Calculations on KTl (P63/mmc) with DFT (r2SCAN) yield a V/N of 39 Å³/atom.
With DFT (r2SCAN), we obtain for NbNi6Sb (Pmm2) a V/N of 12 Å³/atom.